Computed values

Within r2SCAN+rVV10, the reaction N-H* + MoO2Cl2 → N-MoO2Cl* + HCl (first ligand exchange) on TiN(111), with a full layer of NH in the places of the next N (slab model with a 0.93 nm² lateral cell) (remark: not checked against measurements; other bonds change too) is found to have a reaction energy ΔE, separated reactants → adsorbed products (before desorption) of -1.24 eV.

Within RPBE//rev-vdW-DF2, the elementary step Mo(NO)* + * → Mo* + NO* on Mo(111) (remark: this method puts whole depositions too far uphill) is found to have a reaction energy at infinite separation of the adsorbed species of -0.04 eV.

the reaction IrO(hfac)* → Ir(hfac)* + O* on Ir(211) (hfac: hexafluoroacetylacetonate) was studied in r2SCAN+rVV10//rev-vdW-DF2 (remark: this method puts whole depositions too far uphill), where its reaction energy at infinite separation of the adsorbed species equals -0.76 eV.

Within rev-vdW-DF2//r2SCAN+rVV10, the reaction H* + H* → H2(g) (recombinative desorption) at the two atoms of one dimer (Si-H and C-H) on Si(001) surface with a 2×1 surface unit cell and H termination (slab model with a 2.36 nm² lateral cell) (remark: not checked against measurements) is found to have an E_rxn to fully separated products of 2.08 eV, an energy change of reaction up to the adsorbed products of 2.04 eV and a desorption energy of the volatile product of 0.04 eV.

Within RPBE//rev-vdW-DF2, the elementary step TiH(CH3)Cl2* + * → Ti(CH3)Cl2* + H* on Al3Ti(110) with Al termination (remark: this method puts whole depositions too far uphill) is found to have a reaction energy at infinite separation of the adsorbed species of 0.41 eV.

the reaction CHNH2* → CHNH* + H* on W(110) was studied in rev-vdW-DF2 (remark: not checked against measurements), where its reaction energy at infinite separation of the adsorbed species equals -1.15 eV.

Within rev-vdW-DF2, the elementary step Al(N(CH3)2)3F* → Al(N(CH3)2)2F* + N(CH3)2* over the Al–Ir-terminated (110) surface of IrAl (remark: this method puts whole depositions too far uphill) is found to have a reaction energy at infinite separation of the adsorbed species of -0.55 eV.

Within optB88-vdW//rev-vdW-DF2, the elementary step cyclo[CH2CH2CH2CH2CH]* → cyclo[CH2CH2CH2CHCH]* + H* over Si-terminated MoSi2(112) (tetragonal phase) (remark: not checked against measurements) is found to have a reaction energy at infinite separation of the adsorbed species of 0.18 eV.

Within rev-vdW-DF2//r2SCAN+rVV10, the reaction [C4H10O3P]H* + HfCl4 → [C4H10O3P]HfCl3* + HCl at a full inhibitor layer of butylphosphonic acid (bound by BuPO3H2 + OH* → PC4H10O3* + H2O; 3.3 per nm²) on a-HfO2 with a surface OH coverage of 6.7 per nm² (1.19 nm² of surface per supercell) (remark: not checked against measurements; one patch of a glass that a learned potential made; the separated products may be too high) is found to have a ΔE, separated reactants → separated products of -0.46 eV.

The reaction F* + H* → HF(g) (recombinative desorption) at neighbouring atoms of two dimers in one row (Si-F and Si-H) on otherwise clean Si(001)-2×1 (2.36 nm² cell) was studied in HSE06-D3(BJ)//r2SCAN+rVV10 (remark: not checked against measurements), where its E_rxn to fully separated products equals 2.73 eV, its energy change of reaction up to the adsorbed products equals 2.63 eV and its desorption energy of the volatile product equals 0.10 eV.

The reaction Ge-S + H2O → Ge-OH + H-S of one molecule with one Ge-S bond in glassy GeS2 (for one representative 2.22 Å Ge–S bond, attacked Ge coordinated by 4 S, leaving S by 2 Ge, Ge–S–Ge angle 100°) was studied in PBE0-D3(BJ) on r2SCAN+rVV10 geometries (remark: the same calculation in r2SCAN+rVV10 missed its lab check on reaction energies; a learned potential made the glass), where its net reaction energy E_rxn (reference: molecule in vacuum and empty glass matrix, negative values favorable) equals 0.63 eV.

the surface reaction Ta(CH3C(CH2)CH3)Br4(ads) → TaBr4(ads) + CH3C(CH2)CH3(ads) on Al-terminated Al3Ta(110) was studied in RPBE//rev-vdW-DF2 (remark: this method puts whole depositions too far uphill), where its reaction energy at infinite separation of the adsorbed species equals -1.32 eV.